Simulation summary

Compound & System & Theory & Remark & Result \\
\hline
pair of neutral Ar and Kr atoms in vacuum & lowest state found, E(AB) − E(A) − E(B) & scalar-relativistic ωB97M-V & the same calculation in r2SCAN missed its lab check on noble gases' repulsion below 80 eV & interatomic potential energy U(r) at r = 3 Å 0.168 eV; interatomic potential energy U(r) at r = 3.25 Å 0.048 eV; interatomic potential energy U(r) at r = 3.5 Å 0.004 eV \\
pair of neutral Co and Pb atoms in vacuum & lowest state found, E(AB) − E(A) − E(B) & scalar-relativistic PBE0 & not checked against measurements; lacks spin-orbit coupling, which matters here & interatomic potential energy U(r) at r = 1 Å 189.6 eV; interatomic potential energy U(r) at r = 1.1 Å 122.1 eV; interatomic potential energy U(r) at r = 1.2 Å 78.79 eV; interatomic potential energy U(r) at r = 1.3 Å 50.94 eV; interatomic potential energy U(r) at r = 1.4 Å 32.94 eV; interatomic potential energy U(r) at r = 1.5 Å 21.06 eV \\
pair of neutral V and Sb atoms in vacuum & lowest state found, E(AB) − E(A) − E(B) & scalar-relativistic PBE0 & not checked against measurements & interatomic potential energy U(r) at r = 1.2 Å 73.30 eV; interatomic potential energy U(r) at r = 1.3 Å 48.07 eV; interatomic potential energy U(r) at r = 1.4 Å 31.45 eV; interatomic potential energy U(r) at r = 1.5 Å 20.32 eV; interatomic potential energy U(r) at r = 1.6 Å 12.95 eV; interatomic potential energy U(r) at r = 1.8 Å 4.603 eV \\
an isolated pair of neutral Rh and Hf atoms & lowest electronic state found, relative to the separate atoms & scalar-relativistic MP2 & not checked against measurements & interatomic potential energy U(r) at r = 1 Å 209.8 eV \\
pair of neutral Al and Zr atoms in vacuum & lowest state found, E(AB) − E(A) − E(B) & scalar-relativistic ωB97M-V & not checked against measurements & interatomic potential energy U(r) at r = 1.8 Å 3.304 eV; interatomic potential energy U(r) at r = 2 Å 0.795 eV; interatomic potential energy U(r) at r = 2.2 Å -0.419 eV; interatomic potential energy U(r) at r = 2.4 Å -1.149 eV \\
pair of neutral B and Tc atoms in vacuum & lowest state found, E(AB) − E(A) − E(B) & scalar-relativistic ωB97M-V & not checked against measurements & interatomic potential energy U(r) at r = 0.9 Å 53.78 eV; interatomic potential energy U(r) at r = 1 Å 30.59 eV; interatomic potential energy U(r) at r = 1.1 Å 15.85 eV; interatomic potential energy U(r) at r = 1.2 Å 7.068 eV; interatomic potential energy U(r) at r = 1.3 Å 1.858 eV; interatomic potential energy U(r) at r = 1.4 Å -1.173 eV \\
an isolated pair of neutral Na and Bi atoms & lowest electronic state found, relative to the separate atoms & scalar-relativistic PBE0 & not checked against measurements & interatomic potential energy U(r) at r = 0.25 Å 8709.7 eV; interatomic potential energy U(r) at r = 0.3 Å 5609.7 eV; interatomic potential energy U(r) at r = 0.35 Å 3795.8 eV; interatomic potential energy U(r) at r = 0.4 Å 2663.9 eV; interatomic potential energy U(r) at r = 0.45 Å 1912.8 eV; interatomic potential energy U(r) at r = 0.5 Å 1396.5 eV \\
pair of neutral Ca and Cr atoms in vacuum & lowest state found, E(AB) − E(A) − E(B) & scalar-relativistic MP2 & not checked against measurements & interatomic potential energy U(r) at r = 2.6 Å 0.116 eV \\
pair of neutral C and Cu atoms in vacuum & lowest state found, E(AB) − E(A) − E(B) & scalar-relativistic ωB97M-V & not checked against measurements & interatomic potential energy U(r) at r = 1.5 Å -1.206 eV \\
pair of neutral As and Ba atoms in vacuum & lowest state found, E(AB) − E(A) − E(B) & scalar-relativistic ωB97M-V & not checked against measurements & interatomic potential energy U(r) at r = 1.3 Å 69.17 eV; interatomic potential energy U(r) at r = 1.4 Å 46.96 eV; interatomic potential energy U(r) at r = 1.5 Å 31.64 eV; interatomic potential energy U(r) at r = 1.6 Å 21.13 eV; interatomic potential energy U(r) at r = 1.8 Å 8.900 eV; interatomic potential energy U(r) at r = 2 Å 3.002 eV \\
pair of neutral Ni and Cd atoms in vacuum & lowest state found, E(AB) − E(A) − E(B) & scalar-relativistic r²SCAN & not checked against measurements & interatomic potential energy U(r) at r = 0.7 Å 608.4 eV; interatomic potential energy U(r) at r = 0.8 Å 366.7 eV; interatomic potential energy U(r) at r = 0.9 Å 230.5 eV; interatomic potential energy U(r) at r = 1 Å 147.3 eV; interatomic potential energy U(r) at r = 1.1 Å 94.50 eV; interatomic potential energy U(r) at r = 1.2 Å 60.39 eV \\
pair of neutral Cl and Ir atoms in vacuum & lowest state found, E(AB) − E(A) − E(B) & scalar-relativistic r²SCAN & not checked against measurements; lacks spin-orbit coupling, which matters here & interatomic potential energy U(r) at r = 1.6 Å 3.072 eV; interatomic potential energy U(r) at r = 1.8 Å -1.873 eV; interatomic potential energy U(r) at r = 2 Å -3.399 eV \\
pair of neutral C and Ti atoms in vacuum & lowest state found, E(AB) − E(A) − E(B) & scalar-relativistic CCSD(T) & not checked against measurements & interatomic potential energy U(r) at r = 1.4 Å -2.307 eV \\
pair of neutral Li and Pt atoms in vacuum & lowest state found, E(AB) − E(A) − E(B) & scalar-relativistic LDA & not checked against measurements & interatomic potential energy U(r) at r = 0.125 Å 9656.5 eV; interatomic potential energy U(r) at r = 0.15 Å 6856.9 eV; interatomic potential energy U(r) at r = 0.2 Å 3785.1 eV; interatomic potential energy U(r) at r = 0.25 Å 2311.3 eV; interatomic potential energy U(r) at r = 0.3 Å 1516.4 eV; interatomic potential energy U(r) at r = 0.35 Å 1036.8 eV \\
pair of neutral Be and Ti atoms in vacuum & lowest state found, E(AB) − E(A) − E(B) & scalar-relativistic ωB97M-V & not checked against measurements & interatomic potential energy U(r) at r = 2.2 Å 0.124 eV \\
Os + Os system (two neutral atoms in free space) & lowest state found, E(AB) − E(A) − E(B) & scalar-relativistic Hartree-Fock & not checked against measurements; lacks spin-orbit coupling, which matters here & interatomic potential energy U(r) at r = 1.1 Å 178.4 eV; interatomic potential energy U(r) at r = 1.2 Å 108.9 eV; interatomic potential energy U(r) at r = 1.3 Å 66.54 eV; interatomic potential energy U(r) at r = 1.4 Å 40.32 eV; interatomic potential energy U(r) at r = 1.5 Å 24.54 eV; interatomic potential energy U(r) at r = 1.6 Å 15.20 eV \\
pair of neutral Ru and Tl atoms in vacuum & lowest state found, E(AB) − E(A) − E(B) & scalar-relativistic LDA & not checked against measurements; lacks spin-orbit coupling, which matters here & interatomic potential energy U(r) at r = 1.1 Å 182.5 eV; interatomic potential energy U(r) at r = 1.2 Å 118.5 eV; interatomic potential energy U(r) at r = 1.3 Å 76.82 eV; interatomic potential energy U(r) at r = 1.4 Å 49.52 eV; interatomic potential energy U(r) at r = 1.5 Å 31.53 eV; interatomic potential energy U(r) at r = 1.6 Å 19.64 eV \\
pair of neutral H and Ca atoms in vacuum & lowest state found, E(AB) − E(A) − E(B) & scalar-relativistic MP2 & not checked against measurements & interatomic potential energy U(r) at r = 0.6 Å 43.19 eV; interatomic potential energy U(r) at r = 0.7 Å 27.33 eV; interatomic potential energy U(r) at r = 0.9 Å 12.23 eV; interatomic potential energy U(r) at r = 1 Å 8.268 eV; interatomic potential energy U(r) at r = 1.1 Å 5.423 eV; interatomic potential energy U(r) at r = 1.2 Å 3.316 eV \\
pair of neutral Fe and As atoms in vacuum & lowest state found, E(AB) − E(A) − E(B) & scalar-relativistic CCSD(T) & not checked against measurements; less sure, as one determinant describes the pair poorly & interatomic potential energy U(r) at r = 1 Å 102.8 eV \\
pair of neutral Te and Os atoms in vacuum & lowest state found, E(AB) − E(A) − E(B) & scalar-relativistic ωB97M-V & not checked against measurements; lacks spin-orbit coupling, which matters here & interatomic potential energy U(r) at r = 2 Å 0.157 eV; interatomic potential energy U(r) at r = 2.2 Å -2.280 eV \\
an isolated pair of neutral Ag and Hg atoms & lowest electronic state found, relative to the separate atoms & scalar-relativistic Hartree-Fock & not checked against measurements & interatomic potential energy U(r) at r = 1.5 Å 40.81 eV; interatomic potential energy U(r) at r = 1.6 Å 26.89 eV; interatomic potential energy U(r) at r = 1.8 Å 11.63 eV; interatomic potential energy U(r) at r = 2 Å 4.981 eV; interatomic potential energy U(r) at r = 2.2 Å 2.103 eV; interatomic potential energy U(r) at r = 2.4 Å 0.876 eV \\
pair of neutral Si and Se atoms in vacuum & lowest state found, E(AB) − E(A) − E(B) & scalar-relativistic CCSD(T) & not checked against measurements & interatomic potential energy U(r) at r = 1.1 Å 53.64 eV; interatomic potential energy U(r) at r = 1.2 Å 34.27 eV; interatomic potential energy U(r) at r = 1.3 Å 20.56 eV; interatomic potential energy U(r) at r = 1.4 Å 10.99 eV; interatomic potential energy U(r) at r = 1.5 Å 4.496 eV; interatomic potential energy U(r) at r = 1.6 Å 0.213 eV \\
pair of neutral Rh and Te atoms in vacuum & lowest state found, E(AB) − E(A) − E(B) & scalar-relativistic r²SCAN & not checked against measurements & interatomic potential energy U(r) at r = 0.35 Å 8878.3 eV; interatomic potential energy U(r) at r = 0.4 Å 6128.2 eV; interatomic potential energy U(r) at r = 0.45 Å 4429.6 eV; interatomic potential energy U(r) at r = 0.5 Å 3297.4 eV; interatomic potential energy U(r) at r = 0.6 Å 1880.1 eV; interatomic potential energy U(r) at r = 0.7 Å 1080.8 eV \\
pair of neutral N and Ni atoms in vacuum & lowest state found, E(AB) − E(A) − E(B) & scalar-relativistic CCSD(T) & not checked against measurements & interatomic potential energy U(r) at r = 0.125 Å 9502.8 eV; interatomic potential energy U(r) at r = 0.15 Å 6876.8 eV; interatomic potential energy U(r) at r = 0.2 Å 3896.7 eV; interatomic potential energy U(r) at r = 0.25 Å 2400.8 eV; interatomic potential energy U(r) at r = 0.3 Å 1587.1 eV; interatomic potential energy U(r) at r = 0.35 Å 1105.2 eV \\
Mg + Mg system (two neutral atoms in free space) & lowest state found, E(AB) − E(A) − E(B) & scalar-relativistic LDA & not checked against measurements & interatomic potential energy U(r) at r = 0.8 Å 96.72 eV; interatomic potential energy U(r) at r = 0.9 Å 60.60 eV; interatomic potential energy U(r) at r = 1 Å 39.86 eV; interatomic potential energy U(r) at r = 1.1 Å 27.63 eV; interatomic potential energy U(r) at r = 1.2 Å 20.14 eV; interatomic potential energy U(r) at r = 1.3 Å 15.27 eV \\
pair of neutral Ca and Ta atoms in vacuum & lowest state found, E(AB) − E(A) − E(B) & scalar-relativistic CCSD(T) & not checked against measurements; lacks spin-orbit coupling, which matters here & interatomic potential energy U(r) at r = 1 Å 142.4 eV; interatomic potential energy U(r) at r = 1.1 Å 92.37 eV; interatomic potential energy U(r) at r = 1.2 Å 60.93 eV; interatomic potential energy U(r) at r = 1.3 Å 40.67 eV; interatomic potential energy U(r) at r = 1.4 Å 26.98 eV; interatomic potential energy U(r) at r = 1.5 Å 17.90 eV \\
Tl + Tl system (two neutral atoms in free space) & lowest state found, E(AB) − E(A) − E(B) & scalar-relativistic ωB97M-V & not checked against measurements & interatomic potential energy U(r) at r = 0.45 Å 8450.7 eV; interatomic potential energy U(r) at r = 0.5 Å 5909.9 eV; interatomic potential energy U(r) at r = 0.6 Å 3150.0 eV; interatomic potential energy U(r) at r = 0.7 Å 1803.1 eV; interatomic potential energy U(r) at r = 0.8 Å 1072.3 eV; interatomic potential energy U(r) at r = 0.9 Å 659.3 eV \\
pair of neutral Mn and Ga atoms in vacuum & lowest state found, E(AB) − E(A) − E(B) & scalar-relativistic PBE0 & not checked against measurements & interatomic potential energy U(r) at r = 0.25 Å 8251.9 eV; interatomic potential energy U(r) at r = 0.3 Å 5350.2 eV; interatomic potential energy U(r) at r = 0.35 Å 3671.0 eV; interatomic potential energy U(r) at r = 0.4 Å 2547.8 eV; interatomic potential energy U(r) at r = 0.45 Å 1751.8 eV; interatomic potential energy U(r) at r = 0.5 Å 1234.2 eV \\
an isolated pair of neutral Pd and Ta atoms & lowest electronic state found, relative to the separate atoms & scalar-relativistic LDA & not checked against measurements; lacks spin-orbit coupling, which matters here & interatomic potential energy U(r) at r = 1.1 Å 137.5 eV; interatomic potential energy U(r) at r = 1.2 Å 83.15 eV; interatomic potential energy U(r) at r = 1.3 Å 49.33 eV; interatomic potential energy U(r) at r = 1.4 Å 28.24 eV; interatomic potential energy U(r) at r = 1.5 Å 15.12 eV; interatomic potential energy U(r) at r = 1.6 Å 7.008 eV \\
an isolated pair of neutral Xe and Hf atoms & lowest electronic state found, relative to the separate atoms & scalar-relativistic MP2 & not checked against measurements; lacks spin-orbit coupling, which matters here & interatomic potential energy U(r) at r = 2 Å 7.957 eV; interatomic potential energy U(r) at r = 2.2 Å 3.986 eV; interatomic potential energy U(r) at r = 2.4 Å 1.956 eV; interatomic potential energy U(r) at r = 2.6 Å 0.977 eV; interatomic potential energy U(r) at r = 2.8 Å 0.514 eV; interatomic potential energy U(r) at r = 3 Å 0.288 eV \\
pair of neutral Rb and Tl atoms in vacuum & lowest state found, E(AB) − E(A) − E(B) & scalar-relativistic CCSD(T) & not checked against measurements & interatomic potential energy U(r) at r = 0.45 Å 4964.6 eV; interatomic potential energy U(r) at r = 0.5 Å 3534.5 eV; interatomic potential energy U(r) at r = 0.6 Å 1922.9 eV; interatomic potential energy U(r) at r = 0.7 Å 1131.4 eV; interatomic potential energy U(r) at r = 0.8 Å 689.7 eV; interatomic potential energy U(r) at r = 0.9 Å 427.1 eV \\
pair of neutral As and Rh atoms in vacuum & lowest state found, E(AB) − E(A) − E(B) & scalar-relativistic CCSD(T) & not checked against measurements & interatomic potential energy U(r) at r = 1 Å 165.6 eV; interatomic potential energy U(r) at r = 1.1 Å 102.3 eV; interatomic potential energy U(r) at r = 1.2 Å 62.16 eV; interatomic potential energy U(r) at r = 1.3 Å 36.94 eV; interatomic potential energy U(r) at r = 1.4 Å 21.19 eV; interatomic potential energy U(r) at r = 1.5 Å 11.33 eV \\